Simulation summary

1. K₂MnS₂ (Ibam, no. 72), -1.5% [100] uniaxial strain: LAK magnetic moment 1.00 μB per atom
2. MnSnGe (I4mm), spins up-down-up-down: DFT-r2SCAN magnetic moment 0.00 μB per atom